Computed values

H at an interstitial site near the interface between the WSe2 monolayer and its amorphous Al2O3 overlayer, depth 0.4 Å in 1L-WSe2 (from interface 2), 1 O neighbours at q = +1, 1 Al neighbours at q = -1 by HSE06+D3(BJ) (remark: one site in one model; shallow levels aren't counted; includes a wider rearrangement of the stack; its depth differs with its charge) -> stable charge state with the Fermi level at the VBM of monolayer WSe2 1 e, lowest-energy charge state when the Fermi level is at the conduction band edge of the WSe2 monolayer -1 e
W-on-Hf substitution near the interface between an amorphous HfO2 overlayer and a WSe2 monolayer, within a-HfO2, 2.7 Å beyond interface 1, first shell of 7 O by HISS (remark: one site in one model; shallow levels aren't counted) -> stable charge state with the Fermi level at the VBM of monolayer WSe2 2 e, lowest-energy charge state when the Fermi level is at the conduction band edge of the WSe2 monolayer 0.00 e